Sr3ScSbSe3 [P4/mmm] by r2SCAN+rVV10 with independent particles and HSE06's gap -> IPA optical dielectric constant 9.93, variation of the optical absorption onset with polarisation 1.36 eV, maximum theoretical power conversion efficiency (PCE) of a solar absorber layer 500 nm thick 15.2 %, α at λ = 589 nm 15.16 per μm